Formula, System, Method, Remark, Average Born effective charge of O along the a axis [e], Average Born effective charge of O along the b axis [e], Mean oxygen Born dynamical charge along c [e]
perovskite CaTiO3 with 1 Bi for Ca and 1 Sc for Ti in 8 formula units, "one quasi-random cell, stress-free, space group P1, pseudocubic axes a ≤ b ≤ c", PBEsol on r²SCAN+rVV10 geometries, not checked against measurements, -3.01, -3.01, -3.02
rock-salt MgO supercell with 1 of its 16 Mg atoms replaced by Zn, "all stresses zero, Im-3m, pseudo-cubic a ≤ b ≤ c", PBEsol on r²SCAN+rVV10 geometries, not checked against measurements, -1.99, -1.99, -1.99